r²SCAN run on intermetallic YMg3Pd (P21/m, monoclinic) finished: reflectance at 450 nm = 62 %, reflectance at 550 nm = 67 %, reflectance at 633 nm = 65 %, reflectance at 650 nm = 65 %